Computed values

[LDA] tetragonal (P42/nmc) Hf0.5Zr0.5O2 co-doped with 6.25 at.% Ga and 6.25 at.% P (cation basis), stress-free, one quasi-random Hf14Zr14Ga2P2O64 cell (remark: the same calculation in r2SCAN+rVV10 missed its lab check; the tetragonal cell is distorted, and is tetragonal only on average): energy referenced to the polar Pca21 structure = -92.6 meV per formula unit